DFT results

Crystal	Symmetry	Case	Functional	Remark	Result	measured
ZrW2N4	P-31m	(0001) surface	DFT (r2SCAN)	-	workfunction 3.14 eV	-
CdGeO3 perovskite	Pnma	temperature: 300, bands: hse06, carriers: electrons, doping: 19	strained cells' levels (r2SCAN, without spin-orbit coupling)	-	CBM deformation potential E_def 10.5 eV	-
Ba(IO3)2	Cc	-	r2SCAN+rVV10	-	elastic shear modulus 18.9 GPa; modulus of elasticity in tension 48.1 GPa	-
3R-CuAlO2	-	temperature: 300, grain: 20	Boltzmann equation in r2SCAN	-	direction-averaged lattice contribution to the thermal conductivity at 300 K from Boltzmann transport theory at the r2SCAN level 62.94 W m-1 K-1; worst-direction phonon thermal conductivity kph at 300 K (Boltzmann transport, r2SCAN) 56.38 W m-1 K-1; r2SCAN BTE mode-averaged phonon linewidth normalized by frequency at 300 K 1.71 %; off-diagonal share of the lattice thermal conductivity at 300 K from r2SCAN Boltzmann transport 0.24 %; average lattice thermal conductivity at 300 K for a grain size of 20 nm (r2SCAN) 16.5 W m-1 K-1	thermal conductivity = 3.5 W/(m K) (delafossite, 298 K)
VWO4	C2/m	-	r2SCAN+U	-	ρ 6.54 g/cm^3; decomposition energy (negative if stable) 56 meV/atom	-
Cd2Sn2Sb3P	C2	-	r2SCAN+rVV10	-	ρ 5.60 g/cm^3; decomposition energy (negative if stable) 17 meV/atom; atomisation energy per atom 2.75 eV per atom	-
Lu7BiMo4O24	C2	(221)-oriented surface	r2SCAN+U	-	surface energy σ 0.93 J/m²	-
BaSiO3	C2/c	temperature: 300	Boltzmann equation in PET-MAD, on a structure that the potential relaxed and DFT didn't	-	proportion of lattice thermal conductivity due to interband phonon tunnelling at 300 K (Boltzmann transport, machine-learned interatomic potential) 8.06 %; τ_4ph⁻¹/τ_tot⁻¹ for heat-carrying phonons at T = 300 K (machine-learned potential, Boltzmann equation) 5.2 %; MLIP-BTE mean free path Λ50 at 50% thermal conductivity accumulation at 300 K 33.1 nm; κph(300 K) along a from Boltzmann transport with a machine-learned force field 2.24 W m-1 K-1; lattice thermal conductivity along the b axis at 300 K from the Boltzmann transport equation with a machine-learning potential 2.19 W m-1 K-1; κph ∥ c (300 K, BTE, ML potential) 2.91 W m-1 K-1	-
ErFe2Ga2C	P4/mmm	-	DFT (r2SCAN)	4f moments left out	highest magnetic moment on any atom 2.00 μ_B; μ0M 0.00 T; absolute DOS spin polarization at EF 0.00 %; energy gain of the FM state over the most stable alternative spin configuration -41 meV per magnetic atom	-
MgGaAl2	P4/mmm	(112)-oriented surface	r2SCAN+rVV10	-	surface energy σ 0.86 J/m²	-
Sc3P2S	P-3m1	-	DFT (r2SCAN)	-	ρ 3.42 g/cm^3; decomposition energy (negative if stable) 10 meV/atom; density of states at the Fermi energy 0.25 per eV per atom	-
LaInSe2	Fd-3m	-	hybrid DFT (HSE06)	-	computed smallest valence-to-conduction band separation at the same k-point 1.87 eV	-
CaIrAl4As2	R-3m	spin-orbit: if heavy	the Boltzmann equation for a metal (r2SCAN, scaled by Ziman's formula, with PBEsol's spin-orbit correction)	-	ρph(77 K) from Ziman's formula (r2SCAN, with any SOC correction) 2.77 μΩ cm	-
LiLa2O2(AsO4)	P-1	-	hybrid DFT (HSE06)	-	computed smallest valence-to-conduction band separation at the same k-point 5.48 eV	-
CsZnInAs2	C2/m	-	HSE06+D3	-	mean atomic volume 26.7 Å³ per atom	-
langbeinite-type Cs2Ni2Mo3O12	-	-	r2SCAN+U	-	ρ 4.58 g/cm^3; decomposition energy (negative if stable) -12 meV/atom	-
Ba2MgF6	P-3m1	(0001)-oriented surface	DFT (r2SCAN)	-	surface energy σ 0.51 J/m²	-
Dy2FeB6	Pmma	-	DFT (r2SCAN)	4f moments left out	total magnetic moment per atom 0.00 μ_B/atom	-
ZrAuIn	F-43m	-	DFT (r2SCAN)	-	total magnetic moment per atom 0.00 μ_B/atom	-
GaSCl	P213	temperature: 300	Boltzmann equation in r2SCAN	-	orientationally averaged κ_lat at 300 K from r2SCAN 0.43 W m-1 K-1; worst-direction phonon thermal conductivity kph at 300 K (Boltzmann transport, r2SCAN) 0.43 W m-1 K-1; κph anisotropy ratio (max/min, 300 K, r2SCAN-BTE) 1.00; r2SCAN BTE mode-averaged phonon linewidth normalized by frequency at 300 K 3.40 %; off-diagonal share of the lattice thermal conductivity at 300 K from r2SCAN Boltzmann transport 40.00 %	-
CaTiO3	R-3c	wavelength: 193	hybrid DFT (HSE06)	-	HSE06 refractive index at 193 nm 2.18; double refraction at 193 nm calculated from HSE06 hybrid-functional bands 0.137	-
ilmenite-type NaNbO3	-	-	r2SCANh	-	εs 13.8	NaNbO3 (perovskite, Pbcm): static permittivity = 350
PrMoO3	Pnma	-	r2SCAN+U	4f moments left out	highest magnetic moment on any atom 1.68 μ_B; μ0M 0.00 T; energy gain of the FM state over the most stable alternative spin configuration -79 meV per magnetic atom	-
Ni3Ga3Al	R3m	-	DFT (r2SCAN)	-	mean atomic volume 13.0 Å³ per atom	-